| compound | symmetry | method | calculated band gap [eV] |
|---|---|---|---|
| Rb2NaRhF6 | Fm-3m, No. 225 | MS1 | 2.9 |